Calculated properties

Within BEEF-vdW, antimony substituting for silicon in Ag2 Cu1 S4 Si1 (space group I-4, No. 82) (substituted fraction x = 1/4) is found to have an electronic DOS in a window of about ±0.4 eV centered on the Fermi energy of 0.593 states/eV per atom.
Within GGA-PBEsol, the neutral phosphorus vacancy (next to 3 Hf and 6 Os) in Hf1 Os1 P1 (space group P31m, No. 157) (periodic cell with 27 atoms) is found to have an electronic DOS in a window of about ±0.4 eV centered on the Fermi energy of 0.383 states/eV per atom.
Within r²SCAN, Fe substituting for Pd in Pt2Pd4B (space group Fddd) (1 in 16) is found to have an energy of substitution of -0.2 eV.
Within HSE, gallium substituting for silicon in Si3 Y5 (space group P63/mcm, No. 193) (substituted fraction x = 1/12) is found to have an energy of substitution of 0.5 eV.
Cadmium substituting for aluminum in Al2 In3 P5 (space group C2/m, No. 12) (substituted fraction x = 1/6) was studied in r2SCAN+rVV10, where its electronic DOS in a window of about ±0.4 eV centered on the Fermi energy equals 0.414 states/eV per atom.
Selenium substituting for sulfur (site 1 of 2) in S2 Te4 Zr3 (space group P3m1, No. 156) (12.5% Se doping) was studied in r2SCAN+D3(BJ) (remark: doubtful: the k-mesh, or the interpolation on it, may be too coarse), where its electronic DOS in a window of about ±0.4 eV centered on the Fermi energy equals 0.194 states/eV per atom.
A two-dimensional (2D) nanosheet of Mo2 Se3 Te1 (space group C2/m, No. 12) (2-layer stack) was studied in HISS+SOC, where its ionization potential equals 5.2 eV.
Within r²SCAN, Ag2 Ge1 S2 Te1 (space group Imm2, No. 44) is found to have a conduction-band effective mass of 0.10 m0.